Calculated properties

We ran r2SCAN on monoclinic Ti$_6$Sb$_2$O (C2/m) and found that its ⟨d⟩ from the Sb site to its 8 NNs is 2.779 angstrom.